1. monoclinic HfO2 (P21/c), N on O's site next to Sr on Hf's site, charge +3, at a 3-fold site of O, C1 symmetry: HSE06 at r2SCAN's lattice mean distance from N to 2 O neighbours (for the defect's N) 1.247 Å
2. monoclinic hafnium zirconate (#7), nitrogen–gallium defect pair (N_O–Ga_Hf), polar orthorhombic phase, Hf and Zr in alternate (001) planes, charge +2, at a 4-fold site of O, C1 symmetry: RPBE at r2SCAN's lattice mean distance from N to 2 O neighbours (for the defect's N) 1.459 Å
3. monoclinic indium gallium zinc oxide (#10), interstitial nitrogen atom, Ga and Zn ordered in rows, charge +3, C1 symmetry: PBEsol at r2SCAN's lattice (remark: further local modes may be missing) mean distance from N to 2 O neighbours (for the defect's N) 1.270 Å
4. bixbyite indium sesquioxide, vacancy–nitrogen defect pair (V_In–N_O), charge +4, C1 symmetry: HSE06 at r2SCAN's lattice (remark: further local modes may be missing) mean distance from N to 2 O neighbours (for the defect's N) 1.223 Å
5. monoclinic zirconium oxide, interstitial nitrogen atom, charge +2, C1 symmetry: RPBE at r2SCAN's lattice mean distance from N to 2 O neighbours (for the defect's N) 1.377 Å